* tetragonal TaMo2O6 in P42nm: r2SCAN+U+rVV10 magnetic moment 0.00 μB/atom
* orthorhombic Pd4CuGa in Cmmm: r²SCAN magnetic moment 0.00 μB/atom
* tetragonal Ra3Zr2O7 in I4/mmm: r²SCAN magnetic moment 0.00 μB/atom
* tetragonal La4SiTe3 in I4/mmm: r2SCAN+rVV10 magnetic moment 0.00 μB/atom
* CaFe4As3 in Pnma: r²SCAN magnetic moment 0.00 μB/atom
* Na2NiH4 in I4/mmm: r²SCAN magnetic moment 0.00 μB/atom
* tetragonal CaPdF4 in I4/mcm: r²SCAN magnetic moment 0.33 μB/atom
* monoclinic MgIrO4 in P2/c: r²SCAN magnetic moment 0.00 μB/atom
* V4Mo2O13 in C2/m: r2SCAN+U magnetic moment 0.32 μB/atom
* tetragonal CeCo9Si4 in I4/mcm: r²SCAN (remark: the magnetic order is undecided) magnetic moment 0.78 μB/atom
* monoclinic Sr23BeHf4O32 in Cm: PBEsol magnetic moment 0.00 μB/atom
* rhombohedral Pr2Ni3Ga in R-3m: PBEsol (remark: 4f moments left out) magnetic moment 0.00 μB/atom
* tetragonal NdCoGe3 in I4mm: r²SCAN (remark: 4f moments left out) magnetic moment 0.00 μB/atom
* orthorhombic Zr31CdGa16 in Fmm2: r²SCAN magnetic moment 0.00 μB/atom
* tetragonal Sm2Pd2Cd in P4/mbm: r2SCAN+rVV10 (remark: 4f moments left out) magnetic moment 0.00 μB/atom
* tetragonal Mg36MnIr17 in P4/mmm: r²SCAN magnetic moment 0.00 μB/atom
* hexagonal SrBe3O4 in P-62c: r²SCAN magnetic moment 0.00 μB/atom
* BiGeTe3 in R-3: vdW-DF-cx magnetic moment 0.00 μB/atom
* PbZrO3 in Amm2: HSE06 magnetic moment 0.00 μB/atom
* Ruddlesden–Popper K2La2Ti3O10: r²SCAN magnetic moment 0.00 μB/atom
* roquesite (copper indium sulfide): r2SCAN+rVV10 magnetic moment 0.00 μB/atom
* Hf4AlSi in I422: r²SCAN magnetic moment 0.00 μB/atom
* monoclinic Sc3SbSe2 in C2/c: PBEsol magnetic moment 0.00 μB/atom
* orthorhombic SrNi2Ga5 in Immm: r²SCAN magnetic moment 0.00 μB/atom
* MgCd2ZnTe4 in I-4: rev-vdW-DF2 magnetic moment 0.00 μB/atom
* monoclinic HfTa11Si24 in C2: r²SCAN magnetic moment 0.00 μB/atom
* tetragonal Mg2HgZnS4 in I-4: r²SCAN magnetic moment 0.00 μB/atom
* La12Ga20O47Se in P1: HSE06 magnetic moment 0.00 μB/atom
* monoclinic Ni3TeSe in P21/m: r2SCAN+rVV10 magnetic moment 0.00 μB/atom
* orthorhombic Dy2Rh2In in Immm: r²SCAN (remark: 4f moments left out) magnetic moment 0.00 μB/atom
* Ba2CaC6O6N6 in R-3: r²SCAN magnetic moment 0.00 μB/atom
* orthorhombic Fe5Ga3Si2 in Cmcm: r²SCAN magnetic moment 0.00 μB/atom